Computed values

Within N12, Zn substituting for Si in reidite (ZrSiO4) in I41/a (1 in 8) is found to have a net μ_spin per cell of 1.999 μ_B and a largest local magnetic moment (spin contribution) of 0.254 μ_B.
Pb_{Al} in rhombohedral perovskite LAO (12.5% Pb) was studied in PBEsol, where its net μ_spin per cell equals 1 μ_B and its largest local magnetic moment (spin contribution) equals 0.211 μ_B.
Within LDA, Pd_{Si} in wurtzite silicon carbide (1 in 24) is found to have a net μ_spin per cell of 2 μ_B and a largest local magnetic moment (spin contribution) of 0.534 μ_B.
Within r2SCAN+D3(BJ), Fᵢ (q = 0) in Bi₃SbSe₃Te₃ in Cm (30-atom cell) (remark: doubtful: the moment doesn't fit the electron count, so bands are partly filled on this k-mesh) is found to have a net μ_spin per cell of 0.556 μ_B and a largest local magnetic moment (spin contribution) of 0.084 μ_B.
Br_{S} (site 5 of 6) in anorpiment (arsenic(III) sulfide) (1 in 24) was studied in r2SCAN+D3(BJ), where its net μ_spin per cell equals 1 μ_B and its largest local magnetic moment (spin contribution) equals 0.289 μ_B.
Within LDA, V_{Rb} (q = 0) in PbRb₂Te₂ in Ibam (30-atom cell) (remark: doubtful: the moment doesn't fit the electron count, so bands are partly filled on this k-mesh) is found to have a net μ_spin per cell of 0.690 μ_B and a largest local magnetic moment (spin contribution) of 0.126 μ_B.
Within r²SCAN, La3NiInSbS6 in P1 (close pair) (remark: not the ground state) is found to have a net μ_spin per cell of 4 μ_B and a largest local magnetic moment (spin contribution) of 1.408 μ_B.
Within r²SCAN, V_{Rb} (q = 0) (10-fold site) in Rb₂As₃ in Fmmm (30-atom cell) (remark: doubtful: the moment doesn't fit the electron count, so bands are partly filled on this k-mesh) is found to have a net μ_spin per cell of 0.704 μ_B and a largest local magnetic moment (spin contribution) of 0.062 μ_B.
Within PBEsol, Ta_{Hf} in Zn₄FeHf in F4̄3m (1 in 4) (remark: doubtful) is found to have a net μ_spin per cell of 0.248 μ_B and a largest local magnetic moment (spin contribution) of 0.081 μ_B.
Ni_{Mn} (3-fold site) in Mn₆B₂Si in Immm (1 in 24) was studied in HSE06 (remark: doubtful: the cells may be in different spin or electronic states, so their differences needn't come from the stated change), where its net μ_spin per cell equals 64.34 μ_B.
Within r²SCAN, a neutral Sc vacancy in ScF3 in R-3c (32-atom cell) is found to have a net μ_spin per cell of 3 μ_B and a largest local magnetic moment (spin contribution) of 0.883 μ_B.
Within mTASK, V_{Mn} (q = 0) in Mn₂GeI₆ in P3̄1m (27-atom cell) (remark: not the ground state) is found to have a net μ_spin per cell of 23 μ_B and a largest local magnetic moment (spin contribution) of 4.646 μ_B.
Within GAM, Mg_{Ti} in tetragonal STO (1 in 8) (remark: doubtful) is found to have a net μ_spin per cell of 0.303 μ_B and a largest local magnetic moment (spin contribution) of 0.036 μ_B.
Ag_{Pd} in PdMnO₄ in P2₁/c (1 in 6) was studied in r²SCAN, where its net μ_spin per cell equals 1 μ_B and its largest local magnetic moment (spin contribution) equals 2.540 μ_B.
Within PBEsol, V_{Mg} (q = 0) (next to 1 S and 3 Te) in Cd₃Mg₂S₄Te in R3m (40-atom cell) (remark: doubtful) is found to have a net μ_spin per cell of 0.222 μ_B and a largest local magnetic moment (spin contribution) of 0.044 μ_B.
Within r²SCAN, Ba substituting for La in LaCoH6 in R-3m (1 in 4) is found to have a net μ_spin per cell of 1 μ_B and a largest local magnetic moment (spin contribution) of 0.302 μ_B.
Within optB88-vdW, O_{F} in sodium fluorotitanate in P3̄1m (1 in 18) is found to have a net μ_spin per cell of 1 μ_B and a largest local magnetic moment (spin contribution) of 0.928 μ_B.
Within r²SCAN, Cu_{In} (q = 0) in InCu₄Gd in F4̄3m (24-atom cell) (remark: doubtful) is found to have a net μ_spin per cell of 29.11 μ_B and a largest local magnetic moment (spin contribution) of 6.838 μ_B.
Within PBEsol+U, Cl substituting for O in VOF2 in P21/c (1 in 8) is found to have a net μ_spin per cell of 9 μ_B and a largest local magnetic moment (spin contribution) of 1.675 μ_B.
Within SOGGA11, In_{Sr} in Sr₄GeS₅ in I4 (1 in 16) is found to have a net μ_spin per cell of 1 μ_B and a largest local magnetic moment (spin contribution) of 0.340 μ_B.
Within r²SCAN, In_{Sc} in MnSc₂S₄ in I4₁/amd (1 in 8) (remark: not the ground state) is found to have a net μ_spin per cell of 20 μ_B and a largest local magnetic moment (spin contribution) of 4.365 μ_B.
Ni_{Pt} in AgPd₆Pt in P4/mmm (1 in 4) was studied in PBEsol (remark: doubtful), where its net μ_spin per cell equals 3.856 μ_B.
A neutral Rb vacancy in Rb2CuF5 in P4/mmm (32-atom cell) was studied in PBEsol (remark: doubtful), where its net μ_spin per cell equals 0.049 μ_B and its largest local magnetic moment (spin contribution) equals 0.732 μ_B.
Within PBEsol, As_{Al} (q = 0) (site 1 of 3) in Al₃Ga₄AsSb₆ in P1 (42-atom cell) (remark: doubtful) is found to have a net μ_spin per cell of 0.213 μ_B and a largest local magnetic moment (spin contribution) of 0.022 μ_B.